{"formula": "In2Ni2Mg", "sg": "Pmmn", "xc": "r²SCAN", "absorption cross section per particle volume (C_abs/V) for a small sphere immersed in water, 400 to 700 nm [μm²/μm³]": 21, "absorption cross section per particle volume (C_abs/V) for a small sphere immersed in water, 700 to 1350 nm [μm²/μm³]": 5.5}
{"formula": "In8IrYb2", "sg": "P4/mmm", "xc": "r²SCAN", "absorption cross section per particle volume (C_abs/V) for a small sphere immersed in water, 400 to 700 nm [μm²/μm³]": 14, "absorption cross section per particle volume (C_abs/V) for a small sphere immersed in water, 700 to 1350 nm [μm²/μm³]": 3.3}
{"formula": "Ir19Ca5P12", "sg": "P-62m", "xc": "r²SCAN", "absorption cross section per particle volume (C_abs/V) for a small sphere immersed in water, 400 to 700 nm [μm²/μm³]": 11, "absorption cross section per particle volume (C_abs/V) for a small sphere immersed in water, 700 to 1350 nm [μm²/μm³]": 4.9}
{"formula": "ordered Zr1.5Ti0.5Cu", "sg": "P4mm", "xc": "r²SCAN", "absorption cross section per particle volume (C_abs/V) for a small sphere immersed in water, 400 to 700 nm [μm²/μm³]": 14, "absorption cross section per particle volume (C_abs/V) for a small sphere immersed in water, 700 to 1350 nm [μm²/μm³]": 4.2}
{"formula": "Y6As3P2S", "sg": "C2/m", "xc": "r²SCAN", "absorption cross section per particle volume (C_abs/V) for a small sphere immersed in water, 400 to 700 nm [μm²/μm³]": 11, "absorption cross section per particle volume (C_abs/V) for a small sphere immersed in water, 700 to 1350 nm [μm²/μm³]": 5.2}
{"formula": "Pt", "sg": "P63/mmc", "xc": "r²SCAN", "absorption cross section per particle volume (C_abs/V) for a small sphere immersed in water, 400 to 700 nm [μm²/μm³]": 12, "absorption cross section per particle volume (C_abs/V) for a small sphere immersed in water, 700 to 1350 nm [μm²/μm³]": 1.8}
{"formula": "Ga5IrRh4", "sg": "P4/mmm", "xc": "r²SCAN", "absorption cross section per particle volume (C_abs/V) for a small sphere immersed in water, 400 to 700 nm [μm²/μm³]": 15, "absorption cross section per particle volume (C_abs/V) for a small sphere immersed in water, 700 to 1350 nm [μm²/μm³]": 7.4}
{"formula": "SnSr2Ge2", "sg": "P4/mbm", "xc": "r²SCAN", "absorption cross section per particle volume (C_abs/V) for a small sphere immersed in water, 400 to 700 nm [μm²/μm³]": 17, "absorption cross section per particle volume (C_abs/V) for a small sphere immersed in water, 700 to 1350 nm [μm²/μm³]": 8.1}